Calculated properties

Compound & Symmetry & Method & J$_s$ [T] \\
\hline
La$_3$EuO$_4$Cl$_4$ & Pmm2 & r²SCAN & 0.30 \\